DFT results

[PET-OMat-S (machine-learned potential)] Ta3Tl in P4/mmm, tetragonal, under an applied pressure of 1.5 GPa (remark: without LO-TO splitting): highest-frequency Γ mode without LO–TO splitting = 182 cm⁻¹
[PET-MAD-S 1.6 (machine-learned potential)] Hf4PdGa in I422, tetragonal (remark: without LO-TO splitting): highest-frequency Γ mode without LO–TO splitting = 241 cm⁻¹